DFT results

DFT-r2SCAN gives Lu3AlN (space group Pm-3m) a V/N of 19.6 Å3/atom.